Computed values

## CsRbH2Br4 (I422)
AFQMC results
cohesive energy: 2.662 eV/atom

## Fe2RuCo3Ga6 (C2/m)
r²SCAN+rVV10 results
remark: doubtful
formation energy: -0.1 eV/atom

## Pb2GeSn (R-3m)
PET-MAD-S 1.6 (machine-learned potential) results
lowest optical phonon at the zone centre (negative if imaginary): 17.63 cm⁻¹

## ZrWS4 (Cm)
rVV10 results
remark: without LO-TO splitting
highest zone-center phonon frequency: 377 cm-1

## Ba2Zn2SiSn (P-6m2)
LDA results
volume: 27 Å³/atom

## Rb2TeO2F4 (I4/m)
HSE06 results
computed smallest direct gap: 5.339 eV

## GaAl2BAs4 (P3m1)
r2SCAN results
lowest optical phonon at the zone centre (negative if imaginary): 58.06 cm⁻¹

## aluminium antimonide (AlSb)
N12-SX results
computed band gap: 1.8 eV
experimental value: band gap 1.65 eV (300 K)